Simulation summary

Cs2Sn2Cl3Br3 (space group P-4m2) by GGA-PBEsol => mass per unit volume 3.932 g/cm^3, mean distance to the closest neighbouring atom 3.028 Å, lattice parameter along the a axis 5.640 Å, lattice parameter c 11.28 Å, average nearest-neighbor distance at the 6-coordinate Sn site 2.820 Å
Ir4GeSi (space group R-3m) by GGA-PBEsol => mass per unit volume 15.95 g/cm^3, mean distance to the closest neighbouring atom 2.425 Å, lattice parameter along the a axis 3.993 Å, lattice parameter c 19.67 Å, average nearest-neighbor distance at the 10-coordinate Ir site 2.678 Å
hexagonal AlBAs2 (space group P-6m2, hexagonal) by PBE+D3(BJ) => mass per unit volume 3.481 g/cm^3, mean distance to the closest neighbouring atom 2.191 Å, lattice parameter along the a axis 3.795 Å, lattice parameter c 7.177 Å, average nearest-neighbor distance at the 3-coordinate As site 2.191 Å
rhombohedral InGaCuO4 (space group R3m, rhombohedral) by GGA-PBE => mass per unit volume 6.135 g/cm^3, mean distance to the closest neighbouring atom 1.998 Å, lattice parameter along the a axis 3.430 Å, lattice parameter c 24.87 Å, average nearest-neighbor distance at the 4-coordinate Cu site 2.002 Å